Simulation summary

formula; symmetry; system; method; remark; result
otherwise unpassivated InAs(110) surface; -; reaction C2H5* + H* → C2H6(g) (recombinative desorption) at two bonded surface atoms (In-C2H5 and As-H), 1.57 nm² supercell; r2SCAN+rVV10; -; "zero-point correction to the activation barrier -0.07 eV; zero-point correction to the reaction energy (to the separated products) 0.08 eV"
Al2O3-covered, cation-terminated In0.5Ga0.5As(001); -; "In atom (bonded to 2 O at 2.15 to 2.21 Å and 2 As at 2.58 to 2.61 Å; 3.1 Å from the defect's centre; 0.6 Å into the In0.5Ga0.5As from the interface) at an O vacancy (charge +2; at the interface) in a stack"; r2SCAN ΔSCF on HSE06 geometries; "atoms' shifts narrowly missed their lab check; one small model of the interface; the alloy is an ordered stand-in"; core-level In 3d binding-energy shift (relative to the same atom without the defect) 0.70 eV
the reaction Ir(acac)3* → Ir(CH3C(O)CC(CH3)O)(acac)2* + H* on Ir(111) precovered with 23.0 B per nm²; -; 1.61 nm² cell, acac: acetylacetonate; r2SCAN+rVV10//rev-vdW-DF2; "the same calculation in rev-vdW-DF2 missed its lab check on clean surfaces' barriers; the layer has a lower arrangement that the search missed; the barrier may be too high, as the path starts above the reactants' lowest state; the search may have missed a lower arrangement of the layer"; "activation barrier from the adsorbed reactant 1.61 eV; energy of the transition state relative to the gas-phase reactant -0.62 eV; energy of the transition state less that on the clean surface, both relative to the gas 1.94 eV"
reactant complex of the gas-phase oxygen transfer IrCp + N2O → IrOCp + N2; -; triplet state; ωB97X-D3(BJ); -; net spin population on the first reactant's atoms 1.00
ScAl; Pm-3m; B migration by the interstitial mechanism, at the highest saddle for diffusion in three dimensions, B next to 3 Al and 2 Sc, host Al displaced off the lattice sites; DFT (r2SCAN); -; "vibrational energy ħω of B in the fixed host (lower of two modes across the path) 51 meV; vibrational energy ħω of B in the fixed host (higher of two modes across the path) 78 meV"
CuCl(110); -; reaction Cu(acac)* → Cu vacancy + Cu(acac)(g) at a top Cu atom (originally bonded to 3 Cl), 1.60 nm² cell; rev-vdW-DF2//r2SCAN+rVV10; "not checked against measurements; the whole slab distorted, so it may not be the real surface"; desorption energy of the etch product 1.98 eV
gas-phase reaction [Ca(Me-amd)2]2 → 2 Ca(Me-amd)2; -; Me-amd: N,N'-dimethylacetamidinato; a collision-limit estimate on ωB97M-V//PBE0-D3(BJ); not checked against measurements; "log10 of an upper bound on the high-pressure rate constant in s⁻¹ (200 °C) -1.2; log10 of an upper bound on the high-pressure rate constant in s⁻¹ (300 °C) 2.3; log10 of an upper bound on the high-pressure rate constant in s⁻¹ (400 °C) 4.8"
interstitial H near the interface of GeO2 on Ge(001); -; 0.3 Å into the amorphous GeO2 from interface 2, bonded to 1 O at charge +1, bonded to 1 Ge at charge -1; DFT (r2SCAN); "one site in one model; a metastable level in HSE06; its rebonding leaves an atom further out short of a bond; the same calculation in HSE06 missed its lab check"; transition level above valence band of Ge (0/-1) 0.17 eV
O on B's site beside O on N's site in free-standing monolayer h-BN; -; -; r2SCAN+rVV10; -; most stable charge with Fermi level in mid gap 0.00 e
GaAs; F-43m; ordered alloy with Te on 1 of 8 As sites, neutral Ga8As7Te cell of symmetry F-43m, in tension along [111], other stresses relaxed; DFT (r2SCAN); -; "distance between the Ga-Te neighbours that the load stretches most (at 0% tensile strain) 2.700 Å; distance between the Ga-Te neighbours that the load stretches most (at 1% tensile strain) 2.706 Å; distance between the Ga-Te neighbours that the load stretches most (at 2.5% tensile strain) 2.727 Å; distance between the Ga-Te neighbours that the load stretches most (at 5% tensile strain) 2.770 Å; distance between the Ga-Te neighbours that the load stretches most (at 7.5% tensile strain) 2.832 Å; distance between the Ga-Te neighbours that the load stretches most (at 10% tensile strain) 2.907 Å"
reaction of adsorbed Rh(CH2CHCH2)3 with adsorbed H to give adsorbed Rh(CH2CHCH2)2 and adsorbed CH3CHCH2 on Rh(211) pre-covered with 11.2 H atoms per nm²; -; supercell area of 1.78 nm²; harmonic transition-state theory on rev-vdW-DF2; "this method missed its lab check on clean surfaces' barriers; a lower path, on which other bonds change too, may exist; the barrier may be too low, as DFT didn't follow the whole path; may be too fast, as any rise to the separated fragments isn't counted"; "log10 of the forward rate constant in s⁻¹ (200 °C, per site at unit coverages) 8.3; log10 of the forward rate constant in s⁻¹ (300 °C, per site at unit coverages) 9.3; log10 of the forward rate constant in s⁻¹ (400 °C, per site at unit coverages) 10.1"
aqueous cleavage of the Si-Si bond of SiH(OSiH3)2-SiH3 (a cluster model of silicon's native oxide) by water (helped by NH3); -; 3 additional explicit water molecules, 1 M etchant, associative pathway, not the lowest path found; ωB97M-V/C-PCM//B3LYP-D4; this method missed its lab check; Gibbs energy barrier at 25 °C (largest rise from the reactants or any minimum reached first) 56.6 kJ/mol
reaction N2H4* → 2 NH2* on Ru(0001) precovered with 1.3 chd per nm²; -; 1.59 nm² cell, chd: 1,3-cyclohexadiene; harmonic transition-state theory on RPBE//rev-vdW-DF2; "the search may have missed a lower arrangement of the layer; any barrier to entering the layer is left out"; log10 of the reaction probability per collision from the gas (300 °C, if the layer doesn't block it) -3.2
B3 AlP; -; Au in an interstitial position (Au_i); r2SCAN with HSE06 band edges; "a lower state may be missing; a further charge may be stable"; "highest stable charge 1 e; lowest stable charge 0.00 e"
hydroxylated monoclinic ZrO2(-111), with 4.5 bridging OH per nm²; -; "surface O atom (bonded to H and Zr, and to Zn of the adsorbate; 0.4 Å above the adsorbate-free surface's top heavy atom) beside intact adsorbed ZnEt2, coverage 0.75 per nm²"; r2SCAN ΔSCF on r2SCAN+rVV10 geometries; "its lab check passed, but had no case like this; a bond of the surface opens"; "core-level O 1s binding energy (from the vacuum level of the adsorbate-free surface, calibrated to one measured line) 535.93 eV; core-level O 1s binding-energy shift (relative to the substrate's own line) 1.27 eV; initial-state part of the O 1s shift (relative to the substrate's own line) 0.24 eV; final-state (screening) part of the O 1s shift (relative to the substrate's own line) 1.03 eV"
interstitially incorporated H in amorphous In–Ga–Sn–Zn–O (atomic ratio In:Ga:Sn:Zn = 2:1:1:2); -; Fermi level at the conduction band edge, relative to ½H2; DFT (r2SCAN); "a learned potential made the glass; the activation energy is too high, to judge by measurements on In-Ga-Zn oxides"; standard deviation over samples of the lowest formation energy plus long-range migration barrier (charge +1) 0.13 eV
a-In–Ga–Zn–O with cation ratio In:Ga:Zn = 2:3:1; -; "O atom (bonded to 1 In and 2 Ga; 3.48 Å from the defect) at interstitial H (charge +1; as a hydroxyl; nearest metals In at 2.5 Å, In at 2.6 Å, In at 2.8 Å, In at 2.9 Å and Ga at 3.1 Å)"; LAK on r2SCAN geometries; "such values missed their lab check; a learned potential made the glass"; quadrupole coupling C_Q of ¹⁷O 5.18 MHz
monoclinic BiSbTe3; P2/m, No. 10; substitutional P on the Te site (PTe), ordered alloy, 2n site, 1 Sb + 2 Bi nearest neighbours at a mean 3.04 Å; r2SCAN+rVV10 with HSE06 band edges + a hydrogenic model with r2SCAN's band mass; "an unsure finite-size correction; spin-orbit coupling matters here, and is left out; this method missed its lab check"; "transition level above valence band (0/-1) 0.00 eV; transition level below conduction band (0/-1) 0.60 eV"
the gas-phase abstraction Pt(acac)2 + Cl → Pt(CH3C(O)CHC(CH2)O)(acac) + HCl; -; acac: acetylacetonate; ωB97X-D3(BJ); -; "activation entropy at 298 K and 1 bar (from separated reactants, doublet path) -105.7 J/(mol K); zero-point contribution to the activation enthalpy (from separated reactants, doublet path) -18.2 kJ/mol"
interfacial Au at coincident Mo(001)/TiN(001); -; 0.79 nm² of interface per solute atom, surface cell ratio 8:9, relative rotation 45°, residual TiN strain -0.7% / -0.7%; RPBE; "the same calculation in r2SCAN missed its lab check; an idealized interface, with no sites tried inside the TiN"; Rice-Wang change in the work of separation per solute atom (negative if embrittling) (solute on the TiN fracture surface) 1.70 eV
a-Al2O3/β-Ga2O3(-201); -; "O vacancy with added H (charge +1; 0.9 Å into the amorphous Al2O3 from the interface; nearest its centre are H at 0.0 Å, Al at 1.7 Å and Al at 1.8 Å) in a stack"; PBEsol on HSE06 geometries; "atoms' shifts narrowly missed their lab check; one small model of the interface; the glass has partly ordered"; "initial-state O 1s binding-energy shift caused by the defect (one atom 3.2 Å from the defect's centre) 0.62 eV; initial-state O 1s binding-energy shift caused by the defect (one atom 3.3 Å from the defect's centre) 0.34 eV; initial-state Ga 2p binding-energy shift caused by the defect (one atom 3.3 Å from the defect's centre) 0.33 eV"
tetragonal Al2AsSb; P-4m2, No. 115; Ti in an interstitial position (Ti_i), ordered phase of the alloy, optimal growth conditions for incorporation, Ti chemical potential -1.17 eV relative to its elemental reference; r2SCAN+rVV10 with HSE06 band edges; "a lower state may be missing; not checked against measurements"; "formation energy with Fermi level at valence band top (charge +2) 0.65 eV; formation energy with Fermi level at valence band top (charge +1) 1.10 eV; formation energy with Fermi level in mid gap 1.77 eV"
Mg-substituted wurtzite ZnS (25% cation-site substitution); -; zero stress, one Zn36Mg12S48 SQS supercell, coherent switching path through the planar layered-hexagonal structure; DFT (PBEsol); not checked against measurements; "switching barrier 261.5 meV per formula unit; energy of the reversed state relative to the start, with the dopants left in place 0.2 meV per formula unit"
perovskite BaZrO3 with 1 Mg for Ba in 8 formula units; -; stress-free, space group Amm2, pseudocubic axes a ≤ b ≤ c, single domain at 0 K and fixed strain; DFT (PBEsol); "the same calculation in r2SCAN+rVV10 missed its lab check; the cell is polar, so this may be a frozen ferroelectric's response"; "lowest principal static permittivity 33.2; middle principal static permittivity 38.4; highest principal static permittivity 39.8"
gaseous 2-C4F6; -; name: hexafluoro-2-butyne; G0W0@ωB97X-D3(BJ)//ωB97X-D3(BJ); not checked against measurements; binding energy of occupied level 13 (counted from the highest, with levels of like energy grouped) 39.0 eV
pristine (110) facet of Cu; -; ordered monolayer of the thiol C6H6S (R-SH → RS* + ½ H2, R = phenyl), coverage 3.19 molecules nm⁻², 2 per surface cell; BEEF-vdW on rev-vdW-DF2 geometries; "not checked against measurements; without the metal adatoms that real thiolates bind; a thicker slab binds a little more weakly; a ring has leant over, and binds through its carbons"; reaction energy per molecule (from the uncoated surface and the gas, negative if favourable) -1.26 eV
rhombohedral AlLaO3; -; N in an interstitial position (N_i); DFT (r2SCAN); the guest may have taken a host atom's site; Bader charge of the N atom (defect charge -3) -2.01 e
tetragonal (P42/nmc) ZrO2 with Se on 3.12% of the anion sites; -; stress-free, Zr32O62Se2 cell; r2SCAN+rVV10; "not checked against measurements; the tetragonal cell is distorted, and is tetragonal only on average; the cell is held, and may deform if free"; mean optical permittivity 5.29
hydroxylated α-Al2O3(1-102), with 4.1 terminal OH and 4.1 bridging OH per nm²; -; "O atom (bonded to C, and to Al of the surface; accepting an H bond from O) of intact adsorbed acetic acid, coverage 0.82 per nm²"; HSE06 ΔSCF on r2SCAN+rVV10 geometries; a bond of the surface opens; "core-level O 1s binding energy (from the vacuum level of the adsorbate-free surface, calibrated to one measured line) 536.41 eV; core-level O 1s binding-energy shift (relative to the substrate's own line) 0.65 eV"
the aqueous cleavage of the Sc-O bond of Sc(OH)F(H2O)-OSc(OH)2(H2O) (a cluster model of Sc2O3) by acid hydrolysis with H3O⁺; -; 3 further explicit waters, etchant at 1 mol/L, hydrolysis; PBE0-D3(BJ)/SMD//B3LYP-D4; "this method missed its lab check; includes the metal's uptake of water; the metal may hold too few waters; forms with a further bridge, which can be much lower, were left out"; "Gibbs energy of the reactant complex relative to the separated reactants (25 °C) -103.0 kJ/mol; Gibbs energy of the transition state relative to the separated reactants (Sc-O breaks, 25 °C) -64.5 kJ/mol; Gibbs energy of the product complex relative to the separated reactants (25 °C) -77.3 kJ/mol"
pristine tantalum (110) substrate; -; Mo atom (bonded to 5 Cl, and to 4 Ta of the surface) of intact adsorbed MoCl5, θ = 0.81 nm⁻²; PBEsol ΔSCF on r2SCAN+rVV10 geometries; "its lab check passed, but had no case like this; its calibration, in a metal, may not carry over; at best metastable, as a reacted form is lower; less sure for a transition metal in a compound"; core-level Mo 3d5/2 binding energy (from the Fermi level, calibrated to one measured line) 227.67 eV
B3 AlAs; -; Sn in an interstitial position (Sn_i), at the global minimum of its migration energy profile; hybrid DFT (HSE06); "a rival form or path lies close; not checked against measurements"; "relaxation volume (charge +2, Fermi level at the valence band top) 26.0 Å³; relaxation volume (charge +2, Fermi level at the conduction band bottom) 19.2 Å³"